{"formula": "monoclinic hafnium dioxide", "sg": "P21/c", "case": "Y-F pair (Y_Hf–F_O), charge +1, spin 1/2, on the O site with 3 Hf at a mean 2.08 Å, about C1 symmetry, nucleus: Hf with 7 O at 2.04 to 2.24 Å, 2.15 Å from the atom with the most spin", "xc": "DD-PBE0 on HSE06 geometries", "remark": "the isotropic part lacks core polarization", "isotropic component of the ¹⁷⁷Hf hyperfine tensor [MHz]": -16.5, "¹⁷⁷Hf anisotropic hyperfine parameter b (A∥ = a + 2b) [MHz]": -0.70}